Al-site Si near the a-Al$_2$O$_3$/a-SiO$_2$ interface, 5-coordinated site (all O) in amorphous Al$_2$O$_3$, 4.9 Å away from interface 2; TASK (remark: one site in one model; one charge is only metastable; the glass itself may hold the carrier; involves a charge at which the stack's own anions bond to each other; the same calculation in HSE06 missed its lab check); transition level above valence band of amorphous Al2O3 (+3/+2) -0.73 eV